CCSD(T)//PBE0-D3(BJ) gives the gas-phase reaction ScCp2Br → ScCp2 + Br (remark: not checked against measurements) a bond dissociation enthalpy at 298 K of 437.4 kJ mol⁻¹.
r2SCAN predicts that wurtzite AlN with Sb on 8.33% of the cation sites (stress-free, one quasi-random Al44Sb4N48 cell, single domain) (remark: not checked against measurements) has a piezoelectric stress constant e33 of 0.74 C m⁻², a piezoelectric stress constant e31 of -0.49 C m⁻², a piezoelectric stress constant e15 of -0.09 C m⁻² and an e31,f of -0.70 C m⁻².
PBEsol gives a nearest-neighbor Zn_{Co}–Va_{Co} pair in hcp Co [#194] (at the energy minimum of the migration path) (remark: a rival form or path lies close; the same calculation in RPBE missed its lab check) an Ω_rel of -1.4 Å3.
r2SCAN-D4//ωB97X-D3(BJ) predicts that the gas-phase dissociative ionization e⁻ + HfMeCl3 → HfCl3 + CH3⁺ + 2 e⁻ (remark: not checked against measurements) has a 0 K thermochemical threshold energy of 13.35 eV.
optB88-vdW//rev-vdW-DF2 gives SiF4 adsorbed on the (010) surface of NiSi with mixed Ni/Si termination (lattice parameters b < a < c) (remark: the same calculation in rev-vdW-DF2 missed its lab check on binding energies) a harmonic-oscillator adsorption free energy at 10 Pa, 200 °C of 0.80 eV, a harmonic-oscillator adsorption free energy at 10 Pa, 300 °C of 1.01 eV and a harmonic-oscillator adsorption free energy at 10 Pa, 400 °C of 1.21 eV.
HSE06 predicts that a Va_{Zr} center in baddeleyite (ZrO2) (charge -1, spin 1/2, about C1 symmetry, nucleus: Zr with 7 O at 2.03 to 2.29 Å, 3.13 Å from the atom with the most spin) (remark: the state is in doubt; the isotropic part lacks core polarization) has an axial hyperfine parameter b of ⁹¹Zr (defined by A∥ = a + 2b) of -0.67 MHz.
DLPNO-CCSD(T)/CBS//B3LYP-D4 plus ωB97M-V/SMD solvation predicts that the aqueous reaction Si(OH)3-NHSiH3 + F⁻ (Si–N cleavage, SiN_x cluster model) (no further explicit waters, etchant at 1 mol/L, associative path) (remark: this method missed its lab check; the change with temperature is unreliable; with so few waters the separated reactants lie too high, so the etchant seems too reactive; ωB97M-V's Si-N barriers are far below those from measured etch rates) has a log10(k_Eyring/s⁻¹) per bond at 80 °C with 1 mol/L etchant of 1.6.
vdW-DF2 gives AlMe2Cl adsorbed on Pt(111), with a quarter layer of O in fcc hollows (2×2) (coverage 0.94 per nm², reacted: split into AlCH3Cl (on O and Pt) and CH3 (on O), 1 Al-C bond opened) (remark: not checked against measurements; counts from the monomer, though the vapour can be largely dimers; other products may be lower) a reactive chemisorption energy, gas-phase reference (negative = exothermic) of -2.59 eV.
PBEsol gives La,Ce-codoped polar orthorhombic (Pca2_1) ZrO2 with La on 6.25% and Ce on 3.12% of the cation sites and compensating vacancies on 1.56% of the O sites (σ = 0, Zr29La2CeO63 SQS (one configuration), monodomain, direction 1 = longest axis, direction 3 = +P defined from the fluorite structure) (remark: not checked against measurements) a C11 of 326 GPa, a C22 of 346 GPa, a C33 of 350 GPa, a C23 of 124 GPa, a C13 of 113 GPa and a C12 of 133 GPa.
r2SCAN predicts that a vacancy of Ga next to a vacancy of O in InGaZnO4 [P2/m] (with its cations ordered, on the O site with 2 Ga + 2 Zn neighbours at a mean 2.03 Å, net spin 1 μB at charge +2 and 2 μB at charge +1, in a metastable form at charge +1) (remark: one charge is never the lowest (negative U); a lower electronic state was found; one charge would lose its carrier to a band; such energies were too low in their lab check) has a vertical optical ionization energy, electron to the conduction band, initial charge state +1 of 0.94 eV and a classical (Franck-Condon) emission energy for radiative hole capture at charge +1 of 0.86 eV.
PBE0-D3(BJ) predicts that the gas-phase reaction LaCp2Et → LaCp2 + Et (remark: not checked against measurements) has a bond dissociation enthalpy at 298 K of 243.1 kJ mol⁻¹ and a molar reaction entropy Δ_rS_m at 298 K and 1 bar of 150 J/(mol K).
ωB97M-V//PBE0-D3(BJ) predicts that the gas-phase reaction Cu(acac) + H2O → Cu(OH) + Hacac (acac: acetylacetonato) (remark: not checked against measurements) has an enthalpy of reaction at 298 K of 111.6 kJ mol⁻¹, a Gibbs free energy of reaction at 298 K and 1 bar of 101 kJ mol⁻¹, a Gibbs free energy of reaction at 500 K and 1 bar of 94 kJ mol⁻¹ and a Gibbs free energy of reaction at 700 K and 1 bar of 88 kJ mol⁻¹.
PBEsol gives the symmetric [1-10] tilt grain boundary on the (112) plane in rutile TiO2 (remark: not checked against measurements; may depend on the cell's size) a grain-boundary energy, γ_GB of 0.702 J m⁻².
PBEsol gives the band of the C-H stretch of CH3 bonded to N (the higher in wavenumber of 2 such; 2 modes per cell) at the reacting site before the step NMe2* + H* → HNMe2 (earlier: HNMe2 dissociates at a bond to H) on clean Ru(0001) (computational cell 1.0 nm² in area) an average length of the bonds undergoing the stretching vibration of 1.109 angstrom.
transition-state theory on optB88-vdW//r2SCAN+rVV10 gives the reaction O-H* + Ru(EtCp)2 → O-Ru(EtCp)* + EtCpH (Ru(EtCp)2 = bis(ethylcyclopentadienyl)ruthenium) at a full inhibitor layer of (tert-butyl)(dimethylamino)dimethylsilane (bound by SiMe2(tBu)(NMe2) + H* → SiC6H15* + C2H7N; 0.7 per nm²) on methylated amorphous SiO2 with 2.8 × 10¹⁴ Si-CH3/cm² and 1.4 × 10¹⁴ OH/cm² (SiOCH model) (1.45 nm² slab cell, gas phase at 10 Pa) (remark: not checked against measurements; one patch of a glass that a learned potential made; the slab may have a lower form; with estimated vibrations) a common logarithm of the net per-site reaction rate in s⁻¹ at 150 °C, competition from other reactions ignored of -20.3, a common logarithm of the net per-site reaction rate in s⁻¹ at 250 °C, competition from other reactions ignored of -15.6 and a common logarithm of the net per-site reaction rate in s⁻¹ at 350 °C, competition from other reactions ignored of -12.5.
r2SCAN+rVV10//rev-vdW-DF2 gives SiI2N(CH3)2/TiSi(210) (Si termination, lattice parameters b < c < a) (remark: the same calculation in rev-vdW-DF2 missed its lab check; some starts fell apart, so it may be short-lived) a ΔE_form against gas-phase CH4, NH3, SiH4, HI and H2 of -1.93 eV.
ωB97M-V//ωB97X-D3(BJ) gives loss of F⁺ from gas-phase CF3CHFCF3⁺ leaving neutral CF3CHCF3 (parent molecule: 1,1,1,2,3,3,3-heptafluoropropane) (remark: not checked against measurements) a ΔE_diss(0 K) of 9.84 eV.
r2SCAN-D4//ωB97X-D3(BJ) predicts that the gas-phase dissociative electron attachment e⁻ + HiPr-amd → (CH3)2CHNHC(CH3)NC(CH3)2 + H⁻ (parent molecule: N,N'-diisopropylacetamidine) (remark: not checked against measurements) has a 0 K thermochemical threshold energy of 2.73 eV.
r2SCAN ΔSCF on HSE06 geometries predicts that an O atom (bonded to 3 Al at 1.78 to 1.84 Å; 3.4 Å from the defect's centre; 4.6 Å into the amorphous Al2O3 from the interface) at an O vacancy (charge +2; 5.2 Å into the amorphous Al2O3 from the interface) in a stack of amorphous Al2O3 capped with amorphous ZrO2 (remark: atoms' shifts narrowly missed their lab check; one small model of the interface; includes a wider rearrangement of the stack; includes this model's interface dipole) has an O 1s chemical shift from the average binding energy in the bulk-like region of the amorphous ZrO2 in the absence of the defect of 2.12 eV.
r2SCAN predicts that monolayer SnSe in the SnS structure (biaxially strained by -4%, initialized in a polar state and then relaxed) (remark: not checked against measurements) has a lattice constant along the armchair direction of 4.424 angstrom, an in-plane lattice constant along zigzag of 3.992 angstrom, a thickness between the outermost atomic planes of 3.12 angstrom, an off-center displacement of the metal ions along the armchair axis of 0.323 angstrom, an in-plane P_2D of 307 pC/m and an effective charge per metal atom averaged over the polar displacement of 5.2 e.
ωB97M-V//ωB97X-D3(BJ) predicts that the pre-reaction complex of the gas-phase protolysis NbF5 + HN(CH3)2 → Nb(N(CH3)2)F4 + HF (spin singlet) (remark: not checked against measurements) has a H_rel (298 K, separated reactants as zero) of -136.2 kJ mol⁻¹.
HSE06 gives a near-interface Ge dangling bond backed by three Ge, HfO2 on Ge(001) (0.6 Å deep in Ge, interface 2, bottom Ge(001)/HfO2 interface) (remark: one site in one model; shallow levels aren't counted) a q for all E_F within the Ge band gap of -1 e.
rev-vdW-DF2//r2SCAN+rVV10 predicts that an inhibitor layer of aniline (bound by aniline → C6H6N* + ½ H2) on clean TiN (100) facet (1.78 nm² of surface per supercell) (remark: r2SCAN+rVV10 missed its lab check on layers' densities and losses; its electronic state is in doubt) has a mean reaction energy of the molecules added between 3.4 and 3.9 per nm² of -0.80 eV, a mean reaction energy of the molecules added between 3.9 and 4.5 per nm² of -0.83 eV and a mean reaction energy of the molecules added between 4.5 and 5 per nm² of 0.09 eV.
ωB97M-V/SMD//B3LYP-D4 predicts that the aqueous reaction B(NH2)2(NHB(OH)2) + H3PO4 → B(NH2)3 + P(O)(OH)2(OB(OH)2) (pure water as a continuum only, non-dissociated solutes at 1 mol/L) (remark: checked against only a few measurements) has a change in Gibbs energy on reaction at 25 °C of -19.2 kJ mol⁻¹ and a ΔE_elec of reaction of -11.5 kJ mol⁻¹.
r2SCAN predicts that a single N-for-O substitution in an amorphous oxide with cation composition In:Ga:Zn = 2:3:1 (charge +1, as N bonded to an O, with O bonded to Ga at 1.86 Å, In at 2.32 Å, In at 2.65 Å, and N bonded to Ga at 1.88 Å, In at 2.07 Å, Zn at 2.17 Å) (remark: a learned potential made the glass) has a bond length d(O-N) of 1.508 angstrom, a highest harmonic vibrational frequency of the defect atoms (host fixed) of 851 1/cm, a net atomic charge of that O from Bader analysis of -0.88 e and a net atomic charge of that N from Bader analysis of -0.90 e.
rev-vdW-DF2 gives the Al-terminated γ-TiAl(110) surface with adsorbed Al(N(CH3)2)3Cl (remark: this method missed its lab check) a ΔE_f (vs. Al(s), CH4(g), NH3(g), HCl(g), H2(g)) of 0.81 eV.
detailed balance with unit sticking on r2SCAN+rVV10//rev-vdW-DF2 gives CH3NH2 adsorbed on Cu(111) (remark: the same calculation in rev-vdW-DF2 missed its lab check on binding energies) a log10(k_d/s⁻¹) for desorption at 200 °C of 6.5, a log10(k_d/s⁻¹) for desorption at 300 °C of 8.1 and a log10(k_d/s⁻¹) for desorption at 400 °C of 9.2.
r2SCAN+rVV10 predicts that Hf0.5Zr0.5O2 (polar orthorhombic Pca2₁) doped with Mg on 3.12% of the cation sublattice and charge-balanced by vacancies on 1.56% of O sites ((001) thin film under -1% epitaxial strain, equal biaxial, one Zr16Hf15MgO63 SQS supercell, single-domain, Cartesian 1 along the longest lattice vector of the polar cell, 3 along +P with fluorite as the zero of polarization) (remark: not checked against measurements) has a C11 of 412 GPa, a C22 of 397 GPa, a C33 of 407 GPa, a C23 of 140 GPa, a C13 of 128 GPa and a C12 of 173 GPa.
TASK on r2SCAN+rVV10 geometries predicts that ferroelectric orthorhombic (Pca2_1) ZrO2(001) sandwiched between RhAl(110) electrodes under short-circuit conditions (sharp-interface monodomain model, 8 cation planes, RhAl (CsCl prototype) strained to the film's in-plane cell, cubic fluorite reference for P) (remark: the same calculation in HSE06 missed its lab check) has an electron barrier height for polarization directed away from the interface of 1.93 eV, an electron Schottky barrier height with polarization pointing toward the interface of 2.22 eV, a hole barrier Φ_h at the interface with negative bound polarization charge of 3.19 eV and a Φ_p (P pointing toward the interface) of 2.90 eV.
CCSD(T)//ωB97X-D3(BJ) gives the gas-phase dissociative ionization e⁻ + GeH3(vinyl) → GeH2(vinyl) + H⁺ + 2 e⁻ (remark: not checked against measurements) a 0 K thermochemical threshold energy of 17.14 eV.
r2SCAN on HSE06 geometries predicts that an Au_{Si} center in β-Si3N4 [#176] (charge 0, spin 1/2, about C1 symmetry, nucleus: Si with 4 N at 1.69 to 1.74 Å, 1.69 Å from the atom with the most spin, the higher in isotropic coupling's size of 2 such) (remark: the ground state is unsure) has a Voronoi atomic spin population ρ of 0.004 electrons.
r2SCAN ΔSCF on r2SCAN+rVV10 geometries predicts that a surface O atom (bonded to H and 3 Al; 0.1 Å below the adsorbate-free surface's top heavy atom) beside reacted HF (split into F (on Al) and H (on O)) on clean α-Al2O3(0001) surface (θ = 0.73 nm⁻²) (remark: its lab check passed, but had no case like this; other products may be lower) has an O 1s core-electron binding energy (CEBE) from the adsorbate-free substrate's vacuum level on a scale anchored to one measured line of 538.00 eV, a XPS chemical shift of O 1s from the substrate component of 2.66 eV, an O 1s CLS in the initial-state approximation, relative to the substrate peak of 1.78 eV and a core-hole screening contribution to the O 1s BE shift relative to the substrate signal of 0.88 eV.